Computed values

vdW-DF3-opt2 run on Y2NI2F (Pccm) finished: net magnetic moment = 0.0 μB per atom
r2SCAN run on MgAl2SiN4 (Pc) finished: net magnetic moment = 0.0 μB per atom
r2SCAN run on ThRh6SnAs3 (P-6m2) finished: net magnetic moment = 0.0 μB per atom
r2SCAN run on KEuAu5Si3 (P4mm) finished: net magnetic moment = 0.0 μB per atom
r2SCAN run on YbRe2 (P6_3/mmc) finished: net magnetic moment = 0.0 μB per atom
r²SCAN+rVV10 run on Cs4Sn3I2Br10 (Cm) finished: net magnetic moment = 0.0 μB per atom
rev-vdW-DF2 run on NaNbS2 (P6_3/mmc) finished: net magnetic moment = 0.0 μB per atom
r²SCAN+U run on CsFe2F7 (Immm) finished: net magnetic moment = 0.0 μB per atom
r2SCAN run on ordered Mg0.5Zn0.5Co2 (F-43m) finished: net magnetic moment = 1.1 μB per atom
r2SCAN run on K2NaAs (F-43m) finished: net magnetic moment = 0.0 μB per atom
r2SCAN run on Mn2Co3NiSi2 (Pn-3m) finished: net magnetic moment = 1.4 μB per atom
r2SCAN run on AsP (P2_13) finished: net magnetic moment = 0.0 μB per atom